Simulation summary

The reaction Mo(cht)(CO)3 → C10H7MoO3* + H* (by C-H scission; Mo(cht)(CO)3 = tricarbonyl(cycloheptatriene)molybdenum) at a full inhibitor layer of pyridine (bound by pyridine → C5H4N* + ½ H2; 4.7 per nm²), less one molecule per cell, on pristine W(110) (surface cell area 1.48 nm², p = 10 Pa) was studied in transition-state theory on r2SCAN+rVV10 (remark: not checked against measurements; with estimated vibrations), where its log₁₀ of the Arrhenius prefactor for the surface reaction starting from the adsorbed state, in s⁻¹, at 250 °C equals 9.4.